Calculated properties

VNbO4 in I41md, spins alternating (001) planes / PBEsol / net moment 0.00 μB per atom
trigonal CrHfSb₂ in P-3m1, (0001) plane strained biaxially by +2% / LDA / net moment 0.00 μB per atom
orthorhombic InFe₂Lu₆ in Immm / PBE / net moment 0.17 μB per atom
PtVS₂Se₂, 2D form, at the lattice parameters of SnPtS₂Se₂ / PBE / net moment 0.17 μB per atom